Computed values

compound & space group & case & method & remark & result \\
\hline
CsTlBrF$_{2}$ & Imm2, No. 44 & +1% uniaxial strain along [001] & MACE-MPA-0+D3(BJ) (machine-learned potential) & - & V/N 27.9 Å3/atom \\
HfMoN$_{2}$ & P-3m1, No. 164 & +3% biaxial strain in the (0001) plane, other dimensions held & PBE & - & total energy per atom referenced to zero strain 33.79 meV/atom; avg. in-plane stress (+ = tension) 15.76 GPa \\
Sr3Fe2O5F2 & I4/mmm & - & PBE+U & - & V/N 13.9 Å3/atom \\
NaCoZr$_{2}$Cl$_{11}$ & C2/m, No. 12 & - & PBE+U & - & electron band mass 1.90 mₑ \\
Si5GeN8 & Pm & - & GFN1-xTB (tight binding) & - & electron band mass 0.88 mₑ \\
ScAl$_{7}$N$_{8}$ & Cm, No. 8 & +3% shear strain between [100] and [001] & PBEsol & - & mean nearest-neighbour distance 1.897 Å; minimum distance from Sc to its nearest neighbors 2.037 Å; longest Sc bond length in the first coordination shell 2.065 Å \\
In$_{4}$Ga$_{2}$P$_{3}$As$_{3}$ & Cm, No. 8 & - & PET-OMat-S (machine-learned potential) & - & lowest optical-branch frequency at the BZ center (negative for an imaginary mode) 45.60 1/cm \\
FeNiSi$_{2}$O$_{6}$ & R-3, No. 148 & - & LDA & doubtful: it includes the strain energy of another functional's geometry & E$_{form}$ -1.87 eV atom⁻¹ \\
MgHgCl$_{4}$ & P-4m2, No. 115 & at 4 GPa & LDA & - & V/N 20.7 Å3/atom \\
BiTaTe2Se2 & - & sheet & PBE & - & mean nearest-neighbour distance 2.697 Å; thickness t measured between outermost atomic centres 3.639 Å; unit-cell parameter a 3.879 Å; cell length b 7.011 Å; mean Te-site bond distance (CN = 2) 2.857 Å \\
LiHgP & F-43m, No. 216 & - & r2SCAN+D3(BJ) & - & V/N 18.6 Å3/atom \\
In$_{2}$TeS & Ima2, No. 46 & - & PBE & - & V/N 30.5 Å3/atom \\